Calculated properties

According to LDA, MgLuNi4 (F-43m) has a volume per atom of 12.9 A^3/atom. At the PET-OMAD-S (machine-learned potential) level, Cu$_{5}$Ni$_{2}$Al (No. 12) (pressure: 10 GPa) shows a volume per atom of 10.7 A^3/atom. According to MACE-MPA-0 (machine-learned potential), KYSe2 (R-3m) has a volume per atom of 29.8 A^3/atom. At the PBEsol level, Pt$_{8}$Hf (No. 139) shows a volume per atom of 15.3 A^3/atom.